Calculated properties

Q: What does r2SCAN+rVV10 give for AlF3 (11-20) on Lu2Ti2O7 (110), lattice match 2?
A: The separation work is 1.62 J m⁻², the closest atomic contact across the interface is 1.77 angstrom and the dipole-induced potential shift at the interface is 3.83 eV.

Task: estimate the r2SCAN+rVV10 result for Fm-3m Au(111) on C2/c CaGa4O7(110) (remark: this method failed a lab check: work of separation).
Answer: separation work 1.09 J m⁻²

Q: What does r2SCAN+rVV10 give for Sn (110) on LuPd (111)?
A: The separation work is 2.33 J m⁻², the closest atomic contact across the interface is 2.68 angstrom and the contact potential difference Φ(film) − Φ(substrate) is 0.620 eV.

Q: What does r2SCAN+rVV10 give for In (001) on NbB2 (11-20), lattice match 3?
A: The separation work is 2.00 J m⁻², the closest atomic contact across the interface is 2.39 angstrom and the contact potential difference Φ(film) − Φ(substrate) is -0.779 eV.

Q: What does r2SCAN+rVV10 give for cubic TaN (100) on ScPtSb (110), lattice match 2 (remark: this method failed a lab check: work of separation)?
A: The separation work is 1.97 J m⁻².

Task: estimate the r2SCAN+rVV10 result for Cu(001) on WO3(−101) (monoclinic tungsten trioxide structure) (remark: this method failed a lab check: a work of adhesion's change between two substrates).
Answer: ideal work of separation (W_sep) 0.860 J m⁻², work of adhesion (limited to the metal's work of cohesion) 0.860 J m⁻² and equilibrium wetting angle θ_eq 125 degrees

Q: What does r2SCAN+rVV10 give for HfW2 (110) on ScPtSb (110) (remark: this method failed a lab check: work of separation)?
A: The separation work is 3.34 J m⁻².

Q: What does r2SCAN+rVV10 give for SrF2 (111) on SrAl4O7 (110), lattice match 2?
A: The separation work is 1.12 J m⁻², the closest atomic contact across the interface is 1.75 angstrom and the dipole-induced potential shift at the interface is -0.212 eV.

Q: What does r2SCAN+rVV10 give for AlN (10-10) on RbLuS2 (10-11)?
A: The separation work is 0.803 J m⁻², the closest atomic contact across the interface is 2.19 angstrom and the dipole-induced potential shift at the interface is 1.81 eV.

Q: What does r2SCAN+rVV10 give for Pnma LaLuO3(100) on Pm-3m BaSnO3(110)?
A: The separation work is 3.00 J m⁻², the closest atomic contact across the interface is 2.07 angstrom and the dipole-induced potential shift at the interface is -0.655 eV.

Q: What does r2SCAN+rVV10 give for YPd3 (100) on NiO (100) (remark: this method failed a lab check: work of separation)?
A: The separation work is 2.26 J m⁻².

Task: estimate the r2SCAN+rVV10 result for Ca4P2O (101) on Bi2Te3 (0001).
Answer: separation work 0.610 J m⁻², closest atomic contact across the interface 3.17 angstrom and dipole-induced potential shift at the interface -1.53 eV

Q: What does r2SCAN+rVV10 give for SrS2 (112) on Ga2AsP (001) [zincblende (100)]?
A: The separation work is 0.972 J m⁻², the closest atomic contact across the interface is 2.30 angstrom and the dipole-induced potential shift at the interface is -1.14 eV.

Q: What does r2SCAN+rVV10 give for Im-3m Ta(100) on Fm-3m Au(100)?
A: The separation work is 4.25 J m⁻², the closest atomic contact across the interface is 2.77 angstrom and the contact potential difference Φ(film) − Φ(substrate) is -1.14 eV.

Task: estimate the r2SCAN+rVV10 result for R3m BaTiO3(11-20) on I-42d CdSnP2(110).
Answer: separation work 1.08 J m⁻², closest atomic contact across the interface 2.11 angstrom and dipole-induced potential shift at the interface -1.86 eV

Q: What does r2SCAN+rVV10 give for I41/amd BaCu2O2(001) on F-43m TiPtGe(100)?
A: The separation work is 2.22 J m⁻², the closest atomic contact across the interface is 1.94 angstrom and the dipole-induced potential shift at the interface is -2.53 eV.

Q: What does r2SCAN+rVV10 give for MgO (100) on InGaSb2 (001) [zincblende (100)]?
A: The separation work is 0.429 J m⁻², the closest atomic contact across the interface is 1.97 angstrom and the dipole-induced potential shift at the interface is -1.16 eV.

Q: What does r2SCAN+rVV10 give for the TiN (001)/rhombohedral oxyfluoride-structured YOF (0001) interface (remark: this method failed a lab check: a work of adhesion's change between two substrates)?
A: The ideal work of separation (W_sep) is 0.470 J m⁻², the work of adhesion (limited to the metal's work of cohesion) is 0.465 J m⁻² and the equilibrium wetting angle θ_eq is 138 degrees.

Task: estimate the r2SCAN+rVV10 result for Pm-3m ScPt3(100) on P4/nmm BiOI(001) (remark: this method failed a lab check: work of separation).
Answer: separation work 0.891 J m⁻²

Task: estimate the r2SCAN+rVV10 result for NbTe4 (110) on YOF (0001) (remark: this method failed a lab check: work of separation).
Answer: separation work 0.202 J m⁻²

Task: estimate the r2SCAN+rVV10 result for ZrIr3 (100) on hexagonal CuAlO2 (10-10) (remark: this method failed a lab check: work of separation).
Answer: separation work 2.34 J m⁻²

Q: What does r2SCAN+rVV10 give for Sb2AsS2 (20-1) on Ge (110)?
A: The separation work is 0.593 J m⁻², the closest atomic contact across the interface is 2.31 angstrom and the dipole-induced potential shift at the interface is -0.308 eV.

Task: estimate the r2SCAN+rVV10 result for LiRhO2 (0001) on MgS (100).
Answer: separation work 0.537 J m⁻², closest atomic contact across the interface 2.05 angstrom and dipole-induced potential shift at the interface -1.38 eV

Task: estimate the r2SCAN+rVV10 result for FeSn2 (110) on W2C (010).
Answer: separation work 3.39 J m⁻², closest atomic contact across the interface 2.03 angstrom and contact potential difference Φ(film) − Φ(substrate) -0.234 eV

Q: What does r2SCAN+rVV10 give for TaN (10-10) [P-62m] on Ru4Si3 (001)?
A: The separation work is 3.86 J m⁻² and the closest atomic contact across the interface is 2.04 angstrom.

Task: estimate the r2SCAN+rVV10 result for ZnSnP2 (110) on AlInP2 (100) [zincblende (110)].
Answer: separation work 2.04 J m⁻², closest atomic contact across the interface 2.36 angstrom and dipole-induced potential shift at the interface -0.00146 eV

Q: What does r2SCAN+rVV10 give for Y2Ti2O7 (110) on cubic CdS (110)?
A: The separation work is 0.497 J m⁻², the closest atomic contact across the interface is 2.19 angstrom and the dipole-induced potential shift at the interface is -0.793 eV.

Q: What does r2SCAN+rVV10 give for Re (10-10) on GeSe (100) (remark: this method failed a lab check: work of separation)?
A: The separation work is 2.51 J m⁻².

Task: estimate the r2SCAN+rVV10 result for Pm-3m BaNbO3(100) on Fm-3m Cu(100), fit 2.
Answer: separation work 1.55 J m⁻², closest atomic contact across the interface 2.16 angstrom and contact potential difference Φ(film) − Φ(substrate) -2.20 eV

Q: What does r2SCAN+rVV10 give for Fm-3m Pd(100) on P21/m HfTe3(001)?
A: The separation work is 2.09 J m⁻², the closest atomic contact across the interface is 2.57 angstrom and the contact potential difference Φ(film) − Φ(substrate) is 0.254 eV.

Task: estimate the r2SCAN+rVV10 result for hexagonal MoTe2 (0001) on K2Se (111).
Answer: separation work 0.227 J m⁻², closest atomic contact across the interface 3.48 angstrom and dipole-induced potential shift at the interface 0.860 eV

Q: What does r2SCAN+rVV10 give for AlGa3N4 (010) [wurtzite (11-20)] on CdCN2 (01-12)?
A: The separation work is 1.02 J m⁻², the closest atomic contact across the interface is 1.92 angstrom and the dipole-induced potential shift at the interface is 1.45 eV.